Simulation summary

the gas-phase reaction AlH2(hfac) → AlH2 + hfac, hfac: hexafluoroacetylacetonate | r2SCAN-D4//PBE0-D3(BJ) (remark: not checked against measurements) | molar enthalpy of reaction at 298 K 563.8 kJ/mol
gas-phase reaction Ni(hfac)2 + H2O → Ni(OH)(hfac) + Hhfac, hfac: hexafluoroacetylacetonato | ωB97M-V//PBE0-D3(BJ) (remark: not checked against measurements; a ground state's spin is unsure) | reaction enthalpy change, ΔH_rxn (298 K) 122.7 kJ/mol | reaction Gibbs free energy at 298 K and 1 bar 105 kJ/mol | reaction Gibbs free energy at 500 K and 1 bar 91 kJ/mol | reaction Gibbs free energy at 700 K and 1 bar 78 kJ/mol